Crystal	Space group	Case	Method	Remark	Result
double perovskite NaLa2TaO6	-	-	MACE-MPA-0+D3(BJ) (machine-learned potential)	-	energy of formation -3.32 eV per atom
YPd2Al	P63/mmc	+3.38% shear strain between [11-20] and [1-100]	r²SCAN+SOC	-	density of states within about 0.2 eV of the Fermi level 0.547 states/eV per atom; energy relative to the unstrained cell 2.062 meV/atom; shear stress 1.133 GPa
Zn5S2SeTe2	Cm	+1% biaxial strain in the (001) plane	SevenNet-0 (machine-learned potential)	without LO-TO splitting	top optical phonon 253 cm⁻¹
NbWSSe3	P3m1	(0001) plane strained biaxially by +1.6%, remaining dimensions unchanged	GFN1-xTB (tight binding)	doubtful: it relaxed to a cell whose proportions differ from the given one's by over 8%; without LO-TO splitting	top optical phonon 313 cm⁻¹
Cd4Zn3Se7	R3m	-	PET-OMat-S (machine-learned potential)	-	elastic constant C44 16.88 GPa; Poisson's ratio (Hill average) 0.324; longitudinal speed of sound in a polycrystal 3.747 km/s; transverse speed of sound in a polycrystal 1.913 km/s; elastic Debye temperature 212.3 K
Cd3Au2Zn	P4/mmm	-	BLYP	doubtful: it relaxed to a cell whose proportions differ from the given one's by over 8%	volume 22.2 Å³ per atom
Cr3MnGa2	P4mm	-	PBEsol	-	bulk modulus 216 GPa
tetragonal zircon BiVO4	I41/amd	ε_biax = +1.6% in the (001) plane	HISS	-	calculated smallest direct gap 4.416 eV
PdAu2Zn2	R-3m	6 GPa	HSE06	-	volume 15.0 Å³ per atom
HfNb2TaN4	P3m1	-	PBEsol	-	resistivity at 300 K 24.9 μΩ cm
Ga7As3Sb4	R3m	-	LDA	doubtful: it includes the strain energy of another functional's geometry	energy of formation -0.17 eV per atom
Ca2PdSn3	Cm	-	MACE-MPA-0 (machine-learned potential)	without LO-TO splitting	top optical phonon 160 cm⁻¹